| Compound | Symmetry | Case | Functional | Remark | Result |
|---|---|---|---|---|---|
| AuNiIn<sub>2</sub> | P3m1, trigonal | - | PBEsol | - | length of lattice vector a 3.235 angstrom; c-axis lattice parameter 8.331 angstrom; ρ<sub>calc</sub> 10.67 g cm⁻³; mean nearest-neighbor separation 2.642 angstrom |
| Fe<sub>2</sub>Sb<sub>3</sub> | R-3c, rhombohedral | - | HSE06 | doubtful | volume 22 Å³/atom |
| ordered MgYRh<sub>2</sub>Sn<sub>0.5</sub>Si<sub>1.5</sub> | P1, triclinic | - | MACE-MPA-0 (machine-learned potential) | - | volume 18 Å³/atom |
| CaBNO<sub>5</sub> | P3<sub>1</sub>21, trigonal | - | LAK | - | effective mass of electrons 1.41 mₑ |
| Ba<sub>2</sub>PdAu<sub>3</sub>Ga<sub>4</sub> | P-4m2, tetragonal | - | r²SCAN+SOC | - | density of states within about 0.2 eV of the Fermi energy 0.482 states/eV per atom |
| MgCd4Te5 | R3m | - | vdW-DF-C09 | doubtful: it includes the strain energy of another functional's geometry | formation energy -0.4 eV/atom |
| Co<sub>2</sub>NiAl<sub>5</sub> | I4mm, tetragonal | ε_[100] = +2.4%, uniaxial | LDA | - | theoretical energy gap 0.0 eV |
| Fe<sub>2</sub>Pd<sub>9</sub>Cu | P4/mmm, tetragonal | - | PBEsol | - | net magnetic moment μ 0.7 μB/atom |
| ordered ZrPtSn<sub>0.25</sub>Ge<sub>0.25</sub>Si<sub>0.5</sub> | Pm, monoclinic | ε_[001] = +1.2%, uniaxial | HSE06 | doubtful | effective mass of electrons 0.91 mₑ |
| Rb<sub>2</sub>CdSiTe<sub>4</sub> | I-42m, tetragonal | - | HSE06 | - | theoretical lowest direct bandgap 2.161 eV; direction-averaged hole mass m<sub>h</sub> (harmonic mean) 0.621 mₑ |
| Pd<sub>4</sub>Au<sub>5</sub> | C2/m, monoclinic | - | r2SCAN | - | optical reflectance for 589 nm light 61.41 %; optical extinction coefficient at a wavelength of 193 nm 1.514 |
| Mg<sub>2</sub>Be<sub>3</sub>SSe<sub>4</sub> | R3m, rhombohedral | - | PBEsol | - | direction-averaged hole mass m<sub>h</sub> (harmonic mean) 0.616 mₑ |